Calculated properties

## BiTa7O19 (space group P-6c2), interstitial Ta
r2SCAN with HSE06 band edges results
remark: further charges may be stable
no. of unpaired e⁻ (charge +5): 0.00
no. of unpaired e⁻ (charge +4): 1
no. of unpaired e⁻ (charge +3): 0.00
no. of unpaired e⁻ (charge +1): 0.00

## chalcopyrite CuInSe2, manganese dissolved at low concentration
r2SCAN results
remark: it replaces In
relaxation volume ΔV_rel: -8.7 Å³ per solute atom
impurity moment μ_imp: 4.2 μ_B

## orthorhombic LaGaO3, magnesium on the lanthanum site
DD-RSH-CAM results
transition level ε(-1/+1) measured from the VBM: 1.67 eV
transition level ε(-1/+1) measured down from the CBM: 4.80 eV

## (100) NaCl-type TmSb surface, outermost layer TmSb, subsurface TmSb
r2SCAN+rVV10 results
γ_surf: 0.8 J m⁻²